Computed values

formula; space group; theory; density of states within about 0.2 eV of the Fermi level [states/eV per atom]
SrAuGa₆; P4/mmm, tetragonal; rSCAN; 0.262
VMo₇; P4/mmm, tetragonal; DFT-r2SCAN; 0.513